DFT results

r²SCAN gives ZrMg (space group P4/mmm) a largest atom-resolved magnetic moment of 0.50 μB, a volume magnetization μ0M of 0.00 T, an absolute spin polarisation at the Fermi level of 0.0 % and an energy of the lowest non-ferromagnetic order relative to the ferromagnetic state of -9.8 meV per magnetic atom.
r²SCAN predicts that LuAlGeO5 (space group Pbam) has an electron effective mass m* of 0.39 m₀.
r²SCAN gives CaZnSe4C4N4 (space group P-1) an ε_inf of 3.51, a lowest Γ-point optical vibrational wavenumber of -24 cm-1 and a highest phonon frequency at Γ with the non-analytical term correction of 2189 cm-1.
DD-r2SCANH with spin-orbit coupling gives NaBaIrH6 (space group F-43m) a calculated energy band gap of 5.5 eV.
rev-vdW-DF2 gives CdPb2O2Cl2 (space group C2/m) a calculated minimum vertical gap between the valence and conduction bands of 2.52 eV.
r²SCAN gives BiLiSe2 (space group Fd-3m) a mass per unit volume of 6.37 g/cm^3, an energy relative to competing phases of -14 meV/atom and an atomization energy per atom of 3.05 eV atom⁻¹.
a learned potential, harmonic, on a structure that the potential relaxed and DFT didn't gives Sc2AgBe (space group Fm-3m) a frequency of the softest zone-centre optic mode with a machine-learning interatomic potential (negative when imaginary) of 118 cm-1, a MLIP highest zone-center phonon frequency without the non-analytical correction of 311 cm-1, a phonon ω_min over cell-doubling q (ML potential, < 0 if imaginary) of 9 cm-1, a largest imaginary phonon frequency from a machine-learning potential (given as negative, 0 if none) of 0 cm-1, an upper limit of the phonon spectrum predicted by an ML potential of 346 cm-1 and a ⟨ωph⟩ (ML potential) of 191 cm-1.
r²SCAN predicts that AuNaF4 (space group I4/mcm) has a magnetic moment of 0.0 Bohr magnetons per atom.